Calculated properties

DFT-HSE06 predicts that ψ-Au3In2 (+1.6% biaxial strain parallel to (10-10)) has a calculated energy band gap of 0.0 eV. MVS gives ordered Mg0.5Zn0.5S0.5Se0.5 (P2/m) (under 9 GPa) (remark: doubtful: the gap is so narrow that the bands may be crossed or inverted) a calculated energy band gap of 0.1 eV. HISS predicts that Ga3Cu3SeS5 (P31m) has a calculated energy band gap of 1.4 eV. BEEF-vdW gives CoNi2Pd (P4/mmm) a calculated energy band gap of 0.0 eV.